Simulation summary

crystal	case	functional	remark	result
clean ruthenium (0001) surface	reaction AlHMe2 → AlHMe* + Me* (AlHMe2 = hydridodimethylaluminium), A = 1.01 nm² per cell	RPBE//r2SCAN+rVV10	not checked against measurements; other bonds change too	reaction energy with the products still adsorbed and the surface annealed, referenced to the separated reactants -2.21 eV
bare Cu(111)	reaction C2H5S2* → C2H4S + SH* at a full inhibitor layer of 1,2-ethanedithiol (bound by ethanedithiol → C2H5S2* + ½ H2; 6.1 per nm²), 1.48 nm² cell	rev-vdW-DF2//r2SCAN+rVV10	r2SCAN+rVV10 missed its lab check on layers' densities and losses	reaction energy excluding product desorption 0.97 eV; overall reaction energy to the desorbed, non-interacting products 1.40 eV; reaction energy for desorption of the gaseous product 0.43 eV